First-principles data

Ca2Mn2Ge2C (C2/m) by GGA-PBEsol → atomic volume 16.5 A^3/atom
AgBiOTe (P4/nmm) by HISS+SOC → computed band gap 0.55 eV
BaRhSnGe2 (I4mm) by MACE-MPA-0 (machine-learned potential) (remark: without LO-TO splitting) → highest-frequency Γ mode without LO–TO splitting 183 1/cm
Pd₃Mg₂In (P3̄m1) by GGA-PBEsol → volumetric mass density 8.300 g cm⁻³, mean nearest-neighbour distance 2.725 Å, unit cell dimension a 4.504 Å, lattice parameter c 5.497 Å, average bond length from In to its 8 closest atoms 2.761 Å, average bond length from Mg to its 8 closest atoms 2.752 Å
Ca₈Zn₃Ag (P422) by GGA-PBEsol (remark: doubtful: the cell and its end members may not have kept one structure) → energy of mixing ΔE_mix (reference states: Ca₂Ag and Ca₂Zn, both in space group I4/mcm) -0.136 meV per atom
Ba3SiSe2S2O (Cm) by r²SCAN → mean shortest distance from S to any other atom 2.123 Å, mean shortest distance from Se to any other atom 2.766 Å
Ca₂CuO₂F₂ (I4/mmm) by r²SCAN (remark: without LO-TO splitting) → highest-frequency Γ mode without LO–TO splitting 692 1/cm
Cu3AsSe3S (R3m), at 1 GPa by r²SCAN → volumetric change -1.361 %
ordered Cs₀.₅K₀.₅SbS₀.₅Se₁.₅ (P1), ε_biax = -2.25% in the (001) plane by SevenNet-0 (machine-learned potential) → atomic volume 37.9 A^3/atom
YGa3N4 (Pmm2), on the lattice of InGa3N4 by GGA-PBEsol (remark: without LO-TO splitting) → highest-frequency Γ mode without LO–TO splitting 703 1/cm
In5SnSb3Te (P1), -3.6% uniaxial strain along [010] by r2SCAN+SOC → computed band gap 0.00 eV
Cs₂SrF₄ (I4/mmm), ε_biax = -1% in the (001) plane by PET-OMAD-S+D3(BJ) (machine-learned potential) (remark: without LO-TO splitting) → highest-frequency Γ mode without LO–TO splitting 414 1/cm
HfSnPtSe5S (P1) by HSE (remark: doubtful: it includes the strain energy of another functional's geometry) → energy of mixing ΔE_mix (reference states: HfSnPtS₆ and HfSnPtSe₆, both in space group P312) -2.911 meV per atom
Ga₂Si (C2/m) by LDA (VWN) (remark: doubtful) → average Fermi velocity 12.29 10⁵ m/s
TaSi2C3 (P3m1), +2% uniaxial strain along [0001], other dimensions held by HSE → lowest q = 0 optical phonon frequency ν_opt (minus sign if imaginary) 67.03 1/cm
Ga₂Al₅As₂Sb₅ (R3m), uniaxial [0001] strain of -1.2% by r²SCAN (remark: without LO-TO splitting) → highest-frequency Γ mode without LO–TO splitting 366 1/cm
TiVAlN (P6̄m2), fixed TiTaAlN cell by GGA-PBEsol → resistivity ρ at 300 K 51.4 μΩ cm
Sc₂InTe (R3m), fixed Sc₂InSe cell by DFT-LDA (remark: doubtful) → average Fermi velocity 2.940 10⁵ m/s
CaIn₃Pd₄ (Im3̄m) by PET-OMAD-S (machine-learned potential) → compression modulus 111 GPa
TiVSi (P4/nmm) by HISS (remark: without LO-TO splitting) → highest-frequency Γ mode without LO–TO splitting 426 1/cm
Co₂AlGe₂ (P3̄m1), ε_biax = -1% in the (0001) plane by HSE → atomic volume 12.8 A^3/atom
barium fluorosilicate (R3̄) by GGA-PBEsol (remark: without LO-TO splitting) → highest-frequency Γ mode without LO–TO splitting 710 1/cm
MnCu₅ (Cmmm) by MACE-MPA-0 (machine-learned potential) → VRH shear modulus G 45.80 GPa, Hill-averaged Young's modulus 122.5 GPa, VRH Poisson's ratio 0.338, isotropic aggregate VP 4.750 km/s, transverse wave speed cT in a polycrystalline solid 2.352 km/s, θD from the mean sound velocity 339.1 K
TiAlC₂ (P4/mmm) by r2SCAN-L → N(E) within ~0.2 eV of EF 0.543 states/eV per atom, average Fermi velocity 4.215 10⁵ m/s
ordered AgAl₀.₅Ga₀.₅O₂ (P6̄m2), superlattice period 2 + 2 by r²SCAN → E_f -1.83 eV atom⁻¹
ordered AlAs₀.₈Sb₀.₂ (Imm2) by r²SCAN → volumetric mass density 3.835 g cm⁻³, mean nearest-neighbour distance 2.478 Å, unit cell dimension a 4.086 Å, lattice parameter c 5.768 Å, mean Al-site bond distance (CN = 4) 2.503 Å
CdSiP2 (I-42d) by GGA-PBEsol (remark: without LO-TO splitting) → highest-frequency Γ mode without LO–TO splitting 476 1/cm
VTiSiC3 (P3m1), at 3 GPa by r²SCAN → unit cell dimension a 3.146 Å, lattice parameter c 7.988 Å, volumetric mass density 3.951 g cm⁻³, mean nearest-neighbour distance 1.915 Å, minimum distance from Ti to its nearest neighbors 1.995 Å, largest Ti–ligand distance in the first coordination shell 2.098 Å
Cu₃AsS₄ (P4̄3m), uniaxial [110] strain of -1% by WC → computed band gap 0.00 eV [lab value: unstrained Cu3AsS4 (enargite, Pmn21): band gap 1.28 eV]
AuCuIn4 (P4/mmm) by r²SCAN → unit cell dimension a 4.531 Å, lattice parameter c 6.508 Å, volumetric mass density 8.944 g cm⁻³, mean nearest-neighbour distance 2.759 Å, minimum distance from Au to its nearest neighbors 2.837 Å, largest Au–ligand distance in the first coordination shell 2.837 Å
TiV₂MoN₄ (P3m1) by BLYP → computed band gap 0.00 eV
ordered Mg₀.₂Cd₀.₈Se₀.₄Te₀.₆ (R3m) by GGA-PBEsol → θD from the mean sound velocity 170.5 K